ωB97M-V//ωB97X-D3(BJ) run on gas-phase ion-pair formation e⁻ + RuCpMe(CO)2 → RuCpMe(CO)⁻ + CO⁺ + e⁻ (remark: not checked against measurements) finished: reaction threshold energy from thermochemistry at 0 K = 14.87 eV
rev-vdW-DF2//r²SCAN+rVV10 run on a-HfO2 with an OH site density of 6.7 sites/nm², reaction [C6H6N]* + MoCl5 → Cl* + [C6H6N]MoCl4 at a full inhibitor layer of aniline (bound by aniline + OH* → C6H6N* + H2O; 4.2 per nm²), less one molecule per cell,, cell footprint 1.19 nm² (remark: not checked against measurements; one patch of a glass that a learned potential made) finished: ΔE_TS (vs. separated reactants) = -0.42 eV, activation energy E_a referenced to the adsorbed state = 0.74 eV, overall reaction energy, separated reactants to separated products = -0.79 eV
GGA-PBEsol run on isolated Mo adatom on one Ir layer pseudomorphic with Rh(111) (remark: the added element's arrangement is assumed) finished: nearest-neighbour distance to Ir at the preferred adsorption site = 2.34 Å, height above the topmost atom of the clean surface at the most stable adsorption site = 1.76 Å, QTAIM (Bader) charge at the minimum-energy site = 0.77 e, adatom spin moment magnitude (Hirshfeld) at the preferred adsorption site = 0.00 μB, energy of the hcp hollow relative to the fcc hollow = -0.213 eV
RPBE run on IrSi (space group Pnma), interstitial Ir (remark: the same calculation in r2SCAN missed its lab check on diffusion in compounds; the perfect crystal would probably distort at 0 K; a lower path may exist; the crystal distorts easily, so it may depend on the cell; may not be converged with the cell's size) finished: diffusion activation energy Q along the a axis, defect formation plus migration, stoichiometric composition at 300 °C = 3.81 eV, c-axis diffusion activation energy Q, E_f + E_m, stoichiometric composition at 300 °C = 3.81 eV
scalar-relativistic ωB97M-V run on isolated neutral H–Rb diatomic system, lowest-lying state found, measured from the free-atom dissociation limit (remark: not checked against measurements) finished: energy relative to the separated atoms at R = 0.25 Å = 484.8 eV, energy relative to the separated atoms at R = 0.3 Å = 329.0 eV, energy relative to the separated atoms at R = 0.35 Å = 236.2 eV, energy relative to the separated atoms at R = 0.4 Å = 176.1 eV, energy relative to the separated atoms at R = 0.45 Å = 134.1 eV, energy relative to the separated atoms at R = 0.5 Å = 103.3 eV
ωB97M-V//ωB97X-D3(BJ) run on gas-phase dissociative electron attachment e⁻ + InHMe2 → InHMe + CH3⁻ (remark: not checked against measurements) finished: reaction threshold energy from thermochemistry at 0 K = 2.70 eV
r²SCAN+rVV10//rev-vdW-DF2 run on reaction RuCl2(CO)3(g) → Ru(s) + Cl2(g) + 3 CO(g) (remark: this method missed its lab check, putting depositions too far uphill) finished: ΔE_elec of reaction = 4.35 eV, Gibbs free energy of reaction at 200 °C and 1 bar partial pressure of each gas = 2.24 eV, Gibbs free energy of reaction at 300 °C and 1 bar partial pressure of each gas = 1.84 eV, Gibbs free energy of reaction at 400 °C and 1 bar partial pressure of each gas = 1.45 eV
HSE06-D3//r²SCAN+rVV10 run on pyridine adsorbed on a free monolayer of WSe2, coverage 0.66 per nm², intact (remark: not checked against measurements) finished: adsorbate binding energy E_b (more negative = stronger binding) = -0.69 eV
r²SCAN+rVV10 run on hexafluoroacetylacetone (enol) adsorbed on bare AlN(10-10), coverage 1.08 per nm², intact (remark: at best metastable, as a reacted form is lower in r2SCAN+rVV10) finished: surface distortion energy = 1.43 eV, adsorbate deformation energy = 3.99 eV, adsorbate-surface interaction energy relative to the deformed fragments = -9.00 eV, change in nonlocal dispersion energy on adsorption = -0.67 eV
r²SCAN+rVV10 run on (0001)-cut slab of B4 (wurtzite, P63mc) ZnO with 3 cationic layers and vacuum on both sides, 2×2 slab, positive and negative faces covered with OH⁻ and H⁺, respectively, at 2 per 36 Å² each (remark: not checked against measurements; sensitive to the arrangement of H; the k-mesh can miss a band edge) finished: ionisation energy of the positively polarised face = 4.19 eV, IP on the negative side of the polarization = 5.02 eV, electron affinity (positive polarization face) = 2.53 eV, electron affinity of the negative polar surface = 3.36 eV, calculated bandgap energy (counting any surface states) = 1.6 eV
PBE0-D3(BJ)/SMD//B3LYP-D4 with no outer waters run on aqueous conversion of [Sn(HPO4)(OH)4(H2O)]²⁻ (octahedral, singlet, ligand bound by 1 phosphoryl O, protonated at phosphoryl O) to [Sn(HPO4)(OH)4]²⁻ (octahedral, singlet, ligand bound by 2 phosphoryl O, protonated at phosphoryl O), balanced by liquid water; ligand, in any protonation state: phosphate (remark: not checked against measurements) finished: ΔG⦵ at 25 °C = 8.1 kJ mol⁻¹
DD-PBE0 run on amorphous gallium zinc oxide (Ga:Zn = 1:2 in atomic ratio) with interstitial hydrogen, sample-averaged (remark: a learned potential made the glass; not checked against measurements) finished: energy below the CB edge at which the formation energies of the most stable +1 site and the most stable -1 site cross (hydride only for charge -1) = 0.08 eV, (+1/-1) charge transition level below the conduction band minimum, between the most stable site of each charge state = 0.11 eV
harmonic transition-state theory on rev-vdW-DF2 run on scission of surface-bound CH3C(O)NC into surface-bound CH3 and CNCO on Co(0001) (remark: this method missed its lab check on barriers) finished: log10(k_f/s⁻¹) at 200 °C = -6.2, log10(k_f/s⁻¹) at 300 °C = -2.9, log10(k_f/s⁻¹) at 400 °C = -0.6, log10 of the site-normalized backward rate constant in s⁻¹ at unit coverages, 300 °C = 1.3
r²SCAN+rVV10 run on rock salt Al0.67Sc0.33N with Zn on 6.25% of the cation sites and compensating vacancies on 2.08% of the N sites, stress-free, one quasi-random Al29Sc16Zn3N47 cell (remark: this method missed its lab check) finished: total energy relative to the wurtzite structure = 98.3 meV per formula unit
HSE06 on r²SCAN geometries run on amorphous InZnO_x (In/Zn = 5/1), O atom (bonded to 3 In and 1 Zn; 3.29 Å from the defect) at an O vacancy holding two H (charge +2; as one H on metal and a hydroxyl; the missing O was bonded to 3 In; nearest metals In at 2.1 Å, In at 2.1 Å, In at 2.3 Å, In at 3.4 Å and In at 3.6 Å) (remark: such values missed their lab check; a learned potential made the glass; includes a lasting rearrangement of the glass) finished: electric quadrupole coupling constant C_Q of the O-17 nucleus = 4.03 MHz
LAK on r²SCAN geometries run on In-Ga-Zn oxide (amorphous, 4:1:1 metal atomic ratio), In atom (bonded to 5 O and 1 H; to 6 O without the defect; 2.30 Å from the defect) at an O vacancy holding one H (charge +1; as H on metal; the missing O was bonded to 4 In; nearest metals In at 2.0 Å, In at 2.3 Å, In at 2.6 Å, In at 2.6 Å and In at 3.5 Å) (remark: such values missed their lab check, which had only other elements; a learned potential made the glass) finished: C_Q (e²qQ/h) of ¹¹⁵In = 121 MHz
rev-vdW-DF2 run on adsorbed F atom (F_ad) on free-standing monolayer 1T-HfSe2 (remark: depends on the cell's size; not checked against measurements) finished: uncharged-defect formation energy (μ from F2 gas) = -2.40 eV
ωB97M-V//ωB97X-D3(BJ) run on gas-phase dissociative ionization e⁻ + ZrCp(NH2) → ZrCp + NH2⁺ + 2 e⁻ (remark: not checked against measurements; a ground state's spin is unsure) finished: reaction threshold energy from thermochemistry at 0 K = 15.53 eV
r²SCAN ΔSCF on r²SCAN+rVV10 geometries run on bare RuAl(110), surface Ru atom (bonded to 2 H, 6 Al and 4 Ru; 0.1 Å above the adsorbate-free surface's top heavy atom) beside reacted CoCp2 (split into C10H8Co (on Ru) and 2 × H (on Ru)), coverage 1.00 per nm² (remark: its lab check passed, but had no case like this; other products may be lower) finished: Ru 3d5/2 CLS relative to the substrate component = 0.19 eV, initial-state contribution to the Ru 3d5/2 core-level shift relative to the substrate peak = 0.28 eV, final-state (screening) contribution to the Ru 3d5/2 binding energy shift from the substrate line = -0.09 eV
r²SCAN+rVV10 run on ZrO2:Ce (Pca2₁, Ce on 18.8% of cation sites), cell and ions relaxed to zero stress, single Zr26Ce6O64 SQS cell finished: unit-cell parameter a = 5.318 Å, cell parameter b = 5.146 Å, unit-cell parameter c = 5.167 Å
HSE06 run on beta-Si3N4 (space group P63/m), C on N's site next to O on N's site, in its lowest form at each charge (remark: the pair may not be bound; not checked against measurements) finished: relaxation volume in charge state +2 with the Fermi level at the valence band maximum = 0.6 Å3, relaxation volume ΔV_rel of the +2 charge state, Fermi energy at the conduction band edge = 5.0 Å3, ∂E^f/∂ε_biax, (001) plane, tensile ε > 0, q = +2, E_F = VBM = -191 meV/%, strain derivative of the defect formation energy under uniaxial tension along [100], charge state +2, Fermi level at the VBM = -55 meV/%
r²SCAN-D4/SMD//B3LYP-D4 run on cleavage of the Si–C bond in Si(CH3)2(OH)-CH3, a molecular model of low-k organosilicate glass, by the HF2⁻ ion in water, explicit solvation by 3 extra waters, 1 molar etchant, direct channel, not via an adduct (remark: this method missed its lab check; B3LYP-D4 and ωB97M-V disagree, so the saddle may be misplaced) finished: Gibbs free energy barrier at 25 °C (largest rise from the reactants or any preceding minimum) = 152.7 kJ mol⁻¹, lg(k/s⁻¹) per bond from Eyring theory at 25 °C and c(etchant) = 1 mol/L = -14.0
RPBE run on Mg segregated at the Σ7 (321)[-111] symmetric tilt grain boundary in fcc Cu, solute concentration at the boundary of 1 atom/0.96 nm² (remark: the same calculation in r2SCAN missed its lab check) finished: lowest segregation energy, referenced to a substitutional site in bulk Cu (negative values favour segregation) = -0.57 eV
LAK on r²SCAN geometries run on amorphous InGaO_x (In/Ga = 3/1), O atom (bonded to 4 In; 3.19 Å from the defect) at an O vacancy holding one H (charge -1; as H on metal; the missing O was bonded to 1 In and 2 Ga; nearest metals Ga at 1.8 Å, In at 2.0 Å, Ga at 2.7 Å, Ga at 3.0 Å and Ga at 3.5 Å) (remark: such values missed their lab check; a learned potential made the glass; it may ionize in a larger cell; metals trap two of the electrons, and in HSE06 such forms are almost never as stable as charge +1) finished: electric quadrupole coupling constant C_Q of the O-17 nucleus = -3.00 MHz
HSE06 run on ZB GaAs, H at an interstitial site (H_{i}), global-minimum configuration found for each charge state finished: ΔE_form at ε_vol = -1.5% (hydrostatic), q = -1, E_F at VBM = 19 meV, ΔE_form at ε_vol = +1.5% (hydrostatic), q = -1, E_F at VBM = -22 meV, ΔE_f at -2% biaxial strain in the (001) plane, lowest-energy defect orientation, q = -1, E_F = E_VBM = -53 meV, ΔE_f at +2% biaxial strain in the (001) plane, lowest-energy defect orientation, q = -1, E_F = E_VBM = -172 meV, ΔE_form (-1% strain, uniaxial stress ∥ [110], q = -1, E_F at VBM, most stable orientation) = -57 meV, ΔE_form (+1% strain, uniaxial stress ∥ [110], q = -1, E_F at VBM, most stable orientation) = -46 meV
HSE06 run on diamond (C), substitutional As (As_{C}), spin-1/2 defect with charge 0 in a roughly C_3v configuration (remark: the cell is far too small for this state) finished: total net spin on arsenic atoms = 0.08 electrons, total net spin on carbon atoms = 0.92 electrons
LC-ωPBE-D3(BJ)/SMD//B3LYP-D4 run on the aqueous cleavage of the Si-O bond of Si(CH3)3-OSiH3 (a cluster model of a low-k organosilicate) by HF, 3 further explicit waters, etchant at 1 mol/L, associative path (remark: this method missed its lab check; the change with temperature is unreliable) finished: lg(k/s⁻¹) per bond from Eyring theory at 80 °C and c(etchant) = 1 mol/L = -5.1
LDA run on polar orthorhombic (Pca21) Hf0.5Zr0.5O2 with Sc on 12.5% of the cation sites and compensating vacancies on 3.12% of the O sites, fully relaxed, one Hf14Zr14Sc4O62 special quasirandom structure (SQS), single-domain, x_1 along the long axis and x_3 along P, with P referenced to fluorite (remark: not checked against measurements; the polar phase is strongly distorted; functionals disagree widely) finished: 33 component of the piezoelectric strain tensor d = -0.2 pm/V, effective d33,f of a film clamped by its substrate, along c = -0.26 pm/V
LAK on r²SCAN geometries run on amorphous In-Ga-Zn oxide (In:Ga:Zn = 1:2:1), O atom (bonded to 1 Ga and 2 Zn; 3.64 Å from the defect) at an O vacancy (charge 0; the missing O was bonded to 1 In, 2 Ga and 1 Zn; nearest metals In at 1.4 Å, Ga at 1.8 Å, Zn at 2.5 Å, Ga at 2.5 Å and Ga at 3.5 Å) (remark: such values missed their lab check; a learned potential made the glass) finished: electric quadrupole coupling constant C_Q of the O-17 nucleus = 5.15 MHz
ωB97M-V//ωB97X-D3(BJ) run on the gas-phase ligand exchange InCl3 + Si2H6 → InHCl2 + SiH3SiH2Cl (remark: not checked against measurements) finished: H(products) − H(reactants) at 298 K = 0.2 kJ mol⁻¹, Gibbs free energy of reaction at 100 °C and 1 bar = -8.8 kJ mol⁻¹, Gibbs free energy of reaction at 200 °C and 1 bar = -11.4 kJ mol⁻¹, Gibbs free energy of reaction at 300 °C and 1 bar = -14.2 kJ mol⁻¹, Gibbs free energy of reaction at 400 °C and 1 bar = -17.1 kJ mol⁻¹
RPBE//rev-vdW-DF2 run on CH3CH2C(a) → CH3CHC(a) + H(a) on the Al-terminated (001) face of θ-CuAl2 (remark: not checked against measurements) finished: reaction energy E_rxn, non-interacting separate adsorbates = 0.71 eV
PBE0-D3(BJ) run on gaseous P(OiPr)3 finished: molecular dipole moment = 1.73 D, E_HOMO = -6.75 eV, calculated ΔE_HOMO-LUMO = 6.57 eV, zero-point vibrational correction = 782.0 kJ mol⁻¹, molar entropy under standard conditions of pressure, 298 K = 549 J/(mol K), wavenumber of the strongest IR-active mode in the harmonic approximation = 1002 cm^-1